LDA run on (100)-oriented BaMnFeP2 surface (space group I-4m2, no. 119), 7.6 Å thick layer finished: density of states within about 0.2 eV of the Fermi level = 0.816 states/eV per atom, spin polarisation near the Fermi level = -41.35 %, largest spin moment on one atom = 3.079 μB
r2SCAN run on (101)-oriented Mg2TiAu3 surface (space group P4/mmm, no. 123), 6.0 Å thick layer (remark: doubtful) finished: density of states within about 0.2 eV of the Fermi level = 0.545 states/eV per atom, spin polarisation near the Fermi level = 16.21 %
optB88-vdW run on (010)-oriented Hf2Ti3Ge4 surface (space group P21/c, no. 14), 10.3 Å thick layer finished: density of states within about 0.2 eV of the Fermi level = 0.786 states/eV per atom
HSE06 run on NiGe (space group P4/nmm), (001) surface, 19.2 Å film (remark: doubtful) finished: density of states within about 0.2 eV of the Fermi level = 0.402 states/eV per atom